DFT results

r2SCAN with spin–orbit coupling run on cubic AlP, holes finished: thermopower at 900 K for a doping level of 1e+18 cm⁻³ = 740 μV/K, thermopower at 900 K for a doping level of 1e+19 cm⁻³ = 542 μV/K, thermopower at 900 K for a doping level of 1e+20 cm⁻³ = 345 μV/K, thermopower at 900 K for a doping level of 1e+21 cm⁻³ = 160 μV/K
HSE06 with spin–orbit coupling run on MgInF3 [#12], electrons finished: thermopower at 900 K for a doping level of 1e+18 cm⁻³ = -721 μV/K, thermopower at 900 K for a doping level of 1e+19 cm⁻³ = -522 μV/K, thermopower at 900 K for a doping level of 1e+20 cm⁻³ = -325 μV/K, thermopower at 900 K for a doping level of 1e+21 cm⁻³ = -138 μV/K
HSE06 with spin–orbit coupling run on LaHfTaO6 [#163], holes finished: thermopower at 900 K for a doping level of 1e+18 cm⁻³ = 822 μV/K, thermopower at 900 K for a doping level of 1e+19 cm⁻³ = 624 μV/K, thermopower at 900 K for a doping level of 1e+20 cm⁻³ = 426 μV/K, thermopower at 900 K for a doping level of 1e+21 cm⁻³ = 231 μV/K
HSE06 with spin–orbit coupling run on Cu2ZnTiS4 [#121], holes finished: thermopower at 900 K for a doping level of 1e+18 cm⁻³ = 799 μV/K, thermopower at 900 K for a doping level of 1e+19 cm⁻³ = 602 μV/K, thermopower at 900 K for a doping level of 1e+20 cm⁻³ = 404 μV/K, thermopower at 900 K for a doping level of 1e+21 cm⁻³ = 214 μV/K
HSE06 with spin–orbit coupling run on ordered AgGaSe0.5S1.5 [#5], electrons finished: thermopower at 900 K for a doping level of 1e+18 cm⁻³ = -418 μV/K, thermopower at 900 K for a doping level of 1e+19 cm⁻³ = -227 μV/K, thermopower at 900 K for a doping level of 1e+20 cm⁻³ = -82 μV/K
r2SCAN with spin–orbit coupling run on Ba2VO2F5 [#2], holes (remark: The holes are so heavy that they may hop rather than move in bands, which the calculation assumes) finished: thermopower at 900 K for a doping level of 1e+18 cm⁻³ = 810 μV/K, thermopower at 900 K for a doping level of 1e+19 cm⁻³ = 612 μV/K, thermopower at 900 K for a doping level of 1e+20 cm⁻³ = 413 μV/K, thermopower at 900 K for a doping level of 1e+21 cm⁻³ = 213 μV/K
HSE06 with spin–orbit coupling run on SbB2O4F [#145], electrons finished: thermopower at 900 K for a doping level of 1e+18 cm⁻³ = -778 μV/K, thermopower at 900 K for a doping level of 1e+19 cm⁻³ = -580 μV/K, thermopower at 900 K for a doping level of 1e+20 cm⁻³ = -382 μV/K, thermopower at 900 K for a doping level of 1e+21 cm⁻³ = -185 μV/K
HSE06 with spin–orbit coupling run on tetragonal Ag2HgI4, electrons finished: thermopower at 900 K for a doping level of 1e+18 cm⁻³ = -488 μV/K, thermopower at 900 K for a doping level of 1e+19 cm⁻³ = -295 μV/K, thermopower at 900 K for a doping level of 1e+20 cm⁻³ = -143 μV/K, thermopower at 900 K for a doping level of 1e+21 cm⁻³ = -66 μV/K
HSE06 with spin–orbit coupling run on NaBrO3 [#198], electrons finished: thermopower at 900 K for a doping level of 1e+18 cm⁻³ = -842 μV/K, thermopower at 900 K for a doping level of 1e+19 cm⁻³ = -644 μV/K, thermopower at 900 K for a doping level of 1e+20 cm⁻³ = -445 μV/K, thermopower at 900 K for a doping level of 1e+21 cm⁻³ = -247 μV/K
HSE06 with spin–orbit coupling run on SrAg2GeSe4 [#23], holes finished: thermopower at 900 K for a doping level of 1e+18 cm⁻³ = 402 μV/K, thermopower at 900 K for a doping level of 1e+19 cm⁻³ = 312 μV/K, thermopower at 900 K for a doping level of 1e+20 cm⁻³ = 137 μV/K
r2SCAN with spin–orbit coupling run on RaF2 [Fm-3m], electrons finished: thermopower at 900 K for a doping level of 1e+18 cm⁻³ = -529 μV/K, thermopower at 900 K for a doping level of 1e+19 cm⁻³ = -332 μV/K, thermopower at 900 K for a doping level of 1e+20 cm⁻³ = -151 μV/K
HSE06 with spin–orbit coupling run on BaTiGeO5 [#15], electrons finished: thermopower at 900 K for a doping level of 1e+18 cm⁻³ = -751 μV/K, thermopower at 900 K for a doping level of 1e+19 cm⁻³ = -553 μV/K, thermopower at 900 K for a doping level of 1e+20 cm⁻³ = -357 μV/K, thermopower at 900 K for a doping level of 1e+21 cm⁻³ = -172 μV/K
r2SCAN with spin–orbit coupling run on CaB2C2 [#140], holes (remark: The undoped crystal's own electrons and holes change the coefficient by 10 μV/K or more up to 10¹⁸ per cm³ at 600 K and up to 10¹⁹ at 900 K, and the second set's often at heavier doping and lower temperature too. Those values hang on the gap, and on giving electrons and holes the same relaxation time. r2SCAN usually makes a gap too narrow. HSE06 gives these bands a gap of 0.98 eV) finished: thermopower at 900 K for a doping level of 1e+18 cm⁻³ = 85 μV/K, thermopower at 900 K for a doping level of 1e+19 cm⁻³ = 434 μV/K, thermopower at 900 K for a doping level of 1e+20 cm⁻³ = 355 μV/K, thermopower at 900 K for a doping level of 1e+21 cm⁻³ = 184 μV/K
HSE06 with spin–orbit coupling run on As2Te2S [P-1], electrons finished: thermopower at 900 K for a doping level of 1e+18 cm⁻³ = -397 μV/K, thermopower at 900 K for a doping level of 1e+19 cm⁻³ = -430 μV/K, thermopower at 900 K for a doping level of 1e+20 cm⁻³ = -246 μV/K, thermopower at 900 K for a doping level of 1e+21 cm⁻³ = -61 μV/K
HSE06 with spin–orbit coupling run on Na2Ca2(CO3)3 [#38], holes finished: thermopower at 900 K for a doping level of 1e+18 cm⁻³ = 772 μV/K, thermopower at 900 K for a doping level of 1e+19 cm⁻³ = 574 μV/K, thermopower at 900 K for a doping level of 1e+20 cm⁻³ = 376 μV/K, thermopower at 900 K for a doping level of 1e+21 cm⁻³ = 182 μV/K
HSE06 with spin–orbit coupling run on BaWO4 [#14], holes (remark: The holes are so heavy that they may hop rather than move in bands, which the calculation assumes) finished: thermopower at 900 K for a doping level of 1e+18 cm⁻³ = 811 μV/K, thermopower at 900 K for a doping level of 1e+19 cm⁻³ = 613 μV/K, thermopower at 900 K for a doping level of 1e+20 cm⁻³ = 415 μV/K, thermopower at 900 K for a doping level of 1e+21 cm⁻³ = 220 μV/K
r2SCAN with spin–orbit coupling run on ReNCl4 [#79], electrons (remark: The undoped crystal's own electrons and holes change the coefficient by 10 μV/K or more up to 10¹⁹ per cm³ at 900 K, and the second set's often at heavier doping and lower temperature too. Those values hang on the gap, and on giving electrons and holes the same relaxation time. r2SCAN usually makes a gap too narrow. HSE06 gives these bands a gap of 1.87 eV) finished: thermopower at 900 K for a doping level of 1e+18 cm⁻³ = -306 μV/K, thermopower at 900 K for a doping level of 1e+19 cm⁻³ = -524 μV/K, thermopower at 900 K for a doping level of 1e+20 cm⁻³ = -339 μV/K, thermopower at 900 K for a doping level of 1e+21 cm⁻³ = -148 μV/K
r2SCAN with spin–orbit coupling run on La2Zr2O7 pyrochlore, holes finished: thermopower at 900 K for a doping level of 1e+18 cm⁻³ = 822 μV/K, thermopower at 900 K for a doping level of 1e+19 cm⁻³ = 624 μV/K, thermopower at 900 K for a doping level of 1e+20 cm⁻³ = 425 μV/K, thermopower at 900 K for a doping level of 1e+21 cm⁻³ = 227 μV/K
HSE06 with spin–orbit coupling run on SrYAgS3 [#12], holes finished: thermopower at 900 K for a doping level of 1e+18 cm⁻³ = 612 μV/K, thermopower at 900 K for a doping level of 1e+19 cm⁻³ = 413 μV/K, thermopower at 900 K for a doping level of 1e+20 cm⁻³ = 216 μV/K, thermopower at 900 K for a doping level of 1e+21 cm⁻³ = 44 μV/K
HSE06 with spin–orbit coupling run on MgBeSe2 [#8], holes finished: thermopower at 900 K for a doping level of 1e+18 cm⁻³ = 689 μV/K, thermopower at 900 K for a doping level of 1e+19 cm⁻³ = 492 μV/K, thermopower at 900 K for a doping level of 1e+20 cm⁻³ = 300 μV/K, thermopower at 900 K for a doping level of 1e+21 cm⁻³ = 140 μV/K
HSE06 with spin–orbit coupling run on Na3As-type Na3Sb, holes finished: thermopower at 900 K for a doping level of 1e+18 cm⁻³ = 500 μV/K, thermopower at 900 K for a doping level of 1e+19 cm⁻³ = 490 μV/K, thermopower at 900 K for a doping level of 1e+20 cm⁻³ = 303 μV/K, thermopower at 900 K for a doping level of 1e+21 cm⁻³ = 143 μV/K
HSE06 with spin–orbit coupling run on Ba(ClO4)2 [#70], electrons finished: thermopower at 900 K for a doping level of 1e+18 cm⁻³ = -752 μV/K, thermopower at 900 K for a doping level of 1e+19 cm⁻³ = -554 μV/K, thermopower at 900 K for a doping level of 1e+20 cm⁻³ = -362 μV/K, thermopower at 900 K for a doping level of 1e+21 cm⁻³ = -191 μV/K
HSE06 with spin–orbit coupling run on SnW2O8 [#13], holes (remark: The holes are so heavy that they may hop rather than move in bands, which the calculation assumes) finished: thermopower at 900 K for a doping level of 1e+18 cm⁻³ = 870 μV/K, thermopower at 900 K for a doping level of 1e+19 cm⁻³ = 672 μV/K, thermopower at 900 K for a doping level of 1e+20 cm⁻³ = 474 μV/K, thermopower at 900 K for a doping level of 1e+21 cm⁻³ = 275 μV/K
HSE06 with spin–orbit coupling run on LaTa3O9 [C2/m], holes finished: thermopower at 900 K for a doping level of 1e+18 cm⁻³ = 803 μV/K, thermopower at 900 K for a doping level of 1e+19 cm⁻³ = 605 μV/K, thermopower at 900 K for a doping level of 1e+20 cm⁻³ = 407 μV/K, thermopower at 900 K for a doping level of 1e+21 cm⁻³ = 211 μV/K